RbPbMoF6 (Imma) by r2SCAN+U -> electron density of states mass 0.55 m_e, effective density of conduction states at 300 K 1e+19 per cm³, distance to the next conduction band of its spin 0.91 eV, distance to the conduction bottom of the other spin 0.15 eV, hole mass 26 m_e, hole density of states mass 8.3 m_e